Crystal, Space group, Method, E_vac − E_VBM at the G0W0 level [eV], Electron affinity χ of the lowest-energy surface from G_0W_0 [eV]
GaCdSbS(010) surface, Pca2_1, band alignment in G0W0 (on r²SCAN's bands), 5.66, 4.19